First-principles data

| Compound | Space group | Case | Method | Remark | Result |
|---|---|---|---|---|---|
| P21/c HfO2 with 6.25% of the cations replaced by Mn, charge-balanced by O vacancies at 3.12% site concentration | - | zero stress, one Hf30Mn2O62 special quasirandom structure (SQS) | r²SCAN | - | mean static relative permittivity at constant strain 17.2; smallest eigenvalue of the static εr tensor at zero strain change 14.9; intermediate principal low-frequency dielectric constant at constant strain, ionic plus electronic 17.9; ε_max^S (static, largest principal value) 18.9 |
| diamond cubic Si | Fd-3m | Sn on Si's site next to interstitial Si, net spin 0 μB at charge +2 and 1 μB at charge +1 | HISS | one charge is never the lowest (negative U); the carrier changes its orbital on the way; from an extrapolated curve; such barriers missed their lab check, and real ones can be far lower | classical barrier to hole trapping by the defect in charge state +1, from configuration-coordinate curves 0.24 eV |
| Sc-substituted GaN in the rocksalt structure (Sc cation-site fraction 16.7%) | - | zero stress, one Ga40Sc8N48 special quasirandom structure (SQS) | PBEsol | the same calculation in r2SCAN+rVV10 missed its lab check | E − Ewz 580.9 meV per formula unit |
| gas-phase silylation Mo((CH3)3CN)2(N(CH3)2)2 + SiH4 → Mo((CH3)3CN)2(N(CH3)2)(SiH3) + HN(CH3)2 | - | - | transition-state theory with Eckart tunneling on PBE0-D3(BJ)//ωB97X-D3(BJ) | not checked against measurements | log10 rate constant (cm3 molecule-1 s-1, 100 °C, high-P limit) -29.9; log10 rate constant (cm3 molecule-1 s-1, 200 °C, high-P limit) -26.5; log10 rate constant (cm3 molecule-1 s-1, 300 °C, high-P limit) -24.2; log10 rate constant (cm3 molecule-1 s-1, 400 °C, high-P limit) -22.6 |